| Compound | Space group | System | Theory | Remark | Result |
|---|---|---|---|---|---|
| Mg₃Pd₆AgAu₂ | C2/m | - | r2SCAN+D3(BJ) | - | mean atomic volume 15.5 Å3/atom |
| W8Hg | I4/mmm | +3.6% uniaxial strain along [001] | DFT-PBEsol | - | density of electronic states g(E) within roughly 0.2 eV on either side of the Fermi level 0.775 states/eV per atom; E_strained − E_unstrained 19.02 meV atom⁻¹; uniaxial stress (+ tensile, − compressive) 10.29 GPa |
| ordered Rb₀.₅Na₀.₅MgP | P4mm | - | SG4 | - | lowest optical phonon frequency at Γ (imaginary shown as negative) 85.76 cm^-1 |
| CoSb2 | I4/mcm | - | MACE-MPA-0 (machine-learned potential) | - | G_Hill 26.09 GPa; polycrystalline Young's modulus (Hill) 72.53 GPa; second-order elastic constant C11 171.4 GPa; second-order elastic constant C12 86.92 GPa; second-order elastic constant C13 79.91 GPa; second-order elastic constant C33 156.7 GPa |
| SrAgZn₂Ga | Imm2 | on the lattice of SrMgZn2Ga | DFT-PBEsol | - | electron-phonon resistivity at 300 K 21.9 uOhm cm |
| BaAg₂SnS₂Te₂ | C2 | - | r2SCAN+SOC | - | computed E_gap 0.85 eV |
| KAuSe | Cmcm | - | DFT-HSE06 | - | formation energy from the elements -0.83 eV atom⁻¹ |
| Mo₃S₂SeTe₃ | Cm | at 6 GPa | r2SCAN+D3(BJ) | without LO-TO splitting | maximum zone-center phonon frequency (no LO-TO splitting) 421 cm^-1 |
| CoNi3Cu8 | P-3m1 | - | DFT-r2SCAN | - | mean atomic volume 11.1 Å3/atom |
| B2CS | I-42d | - | RPA@r2SCAN | - | formation energy from the elements -0.33 eV atom⁻¹ |
| 2H-NbSe₂ | P6₃/mmc | - | DFT-HSE06 | - | density of electronic states g(E) within roughly 0.2 eV on either side of the Fermi level 0.756 states/eV per atom |
| Sc₃CuAl₂ | P4/mmm | - | DFT-r2SCAN | without LO-TO splitting | maximum zone-center phonon frequency (no LO-TO splitting) 292 cm^-1 |